Simulation summary

crystal; symmetry; case; method; remark; result; experimental value
Sb2O3; P21/m; at 2 GPa; LDA (VWN); doubtful; hole mass (harmonic mean over directions) 1.185 m_e; -
Al₅InP₂As₄; P3m1, no. 156; -; r2SCAN; -; electron effective mass 0.35 m_e; -
C₃H₁₂AlN; R3m, no. 160; at 1 GPa; MGGAC; doubtful; electron effective mass 1.59 m_e; -
Mn2FeAs; F-43m; +0.5% uniaxial strain along [111]; r2SCAN; doubtful; magnetic moment 0.75 μB/atom; -
RbBrF₂; R-3m, no. 166; -; HSE06+BSE; -; binding energy of the lowest direct exciton 3.990 eV; -
ZnSnSe₂; P4/mmm, no. 123; -; PBEsol; -; formation energy -0.35 eV/atom; -
CuNi₂Se₆; C2/m, no. 12; uniaxial ε_[010] = +2%, ε_⊥ = 0; PBEsol; -; "density of states within about 0.2 eV of the Fermi level 0.547 states/eV per atom; energy relative to the unstrained cell 3.527 meV/atom; uniaxial stress, positive in tension 3.167 GPa"; -
Hg₆S₃Se₂Te; R3m, no. 160; -; r2SCAN; -; "density 7.611 g/cm³; mean distance to the nearest neighbour 2.617 Å; lattice constant a 4.330 Å; lattice constant c 63.90 Å; mean distance from the Hg site to its 4 nearest neighbours 2.659 Å"; -
Rb2ZnSnTe4; I-42m; -1.5% uniaxial strain along [001]; sX-LDA; -; theoretical band gap 1.26 eV; -
L10 PtCo; P4/mmm, no. 123; biaxial ε_∥ = -2.25%, (001) plane; PBEsol+DMFT; -; "largest lasting moment of a d shell in the paramagnet 1.141 μB; largest instantaneous moment of a d shell 1.751 μB; mass enhancement of the quasiparticles 2.532"; -
AlInS₃; P6₃/mmc, no. 194; biaxial ε_∥ = +2%, (10-10) plane; LDA; -; electron effective mass 0.13 m_e; -
carbonyl sulphide; R3m, no. 160; -; HSE06+D3; -; theoretical smallest direct gap 6.373 eV; -
Hf₂SnBaO₆; Fm-3m, no. 225; -; SevenNet-l3i5 (machine-learned potential); -; volume 14.5 Å³/atom; -
Cu₇Ir₃; Cm, no. 8; -; PBEsol; -; formation energy 0.10 eV/atom; -
Cu₆SrF₈; R-3, no. 148; biaxial ε_∥ = +0.75%, (0001) plane; r2SCAN; doubtful; hole mass (harmonic mean over directions) 5.374 m_e; -
BiIn₂As; P-4m2, no. 115; -; HSE06; -; volume 33.2 Å³/atom; -
H₆MnO₃F₃; R3m, no. 160; -; PBEsol+DMFT; -; "largest lasting moment of a d shell in the paramagnet 3.904 μB; largest instantaneous moment of a d shell 3.960 μB"; -
Gd₄Rb₃CsS₈; R-3m, no. 166; -; HSE06; -; theoretical band gap 2.94 eV; -
WCo4Rh4; Cm; -1% biaxial strain in the (100) plane; PBEsol; -; "lattice constant a 11.05 Å; lattice constant b 3.596 Å; lattice constant c 7.728 Å; density 12.56 g/cm³; mean distance to the nearest neighbour 2.532 Å; shortest distance from Rh to its first shell of neighbours 2.501 Å"; -
Ga₂InTeSe₂; P3m1, no. 156; biaxial ε_∥ = -1%, (0001) plane; rev-vdW-DF2; -; "energy relative to the unstrained cell 1.597 meV/atom; mean in-plane stress, positive in tension -0.858 GPa"; -
CrCa₂O₃Br; P4/nmm, no. 129; -; HSE06+D3(BJ); not the ground state; theoretical band gap 3.64 eV; -
NiLa₂Sb; Pnma, no. 62; -; SevenNet-0 (machine-learned potential); -; "shear modulus (Hill average) 14.82 GPa; Young's modulus (Hill average) 40.88 GPa; Poisson's ratio (Hill average) 0.379; longitudinal speed of sound in a polycrystal 3.324 km/s; transverse speed of sound in a polycrystal 1.468 km/s; elastic Debye temperature 163.1 K"; -
ZnFe₄Ti; F-43m, no. 216; biaxially strained by +1.6% in the (110) plane, cell otherwise fixed; mBEEF; doubtful; "density of states within about 0.2 eV of the Fermi level 0.755 states/eV per atom; spin polarisation near the Fermi level -38.03 %; largest spin moment on one atom 2.113 μB"; -
Al₅Rh₄Ta; P4/mmm, no. 123; -; rSCAN; -; density of states within about 0.2 eV of the Fermi level 0.282 states/eV per atom; -
Zn₃Mg₄O₇; R-3m, no. 166; R-3m ordering, 43% unlike pairs; MACE-MPA-0+D3(BJ) (machine-learned potential); -; formation energy -2.33 eV/atom; -
VCrB2; Pm; -; r2SCAN; -; volume 8.6 Å³/atom; -
Ni₃PtSiGe; P-6m2, no. 187; -; r2SCAN; -; volume 12.4 Å³/atom; -
Mn₃Ge; Pm-3m, no. 221; [001] axis strained uniaxially by +3%; LDA; -; magnetic moment 1.19 μB/atom; unstrained Mn3Ge (D0_22, I4/mmm): saturation moment per atom 0.23 μB (298 K, composition Mn3.4Ge)
HfTi3Pb2; P-3m1; on the lattice of HfTi3Sn2; r2SCAN; doubtful: the average over energy may be far from the value at the Fermi level itself, and can even change the other way; density of states within about 0.4 eV of the Fermi level 0.803 states/eV per atom; -
Bi₄As₂Te₃; P-3m1, no. 164; -; LDA; -; formation energy -0.12 eV/atom; -
K2NaTa3O9; P-3m1; -; PBEsol; -; electron effective mass 0.39 m_e; -
sodium indate; R-3m, no. 166; uniaxial ε_[1-100] = -2.4%, ε_⊥ = 0; SevenNet-l3i5 (machine-learned potential); -; "energy relative to the unstrained cell 4.794 meV/atom; uniaxial stress, positive in tension -5.039 GPa"; -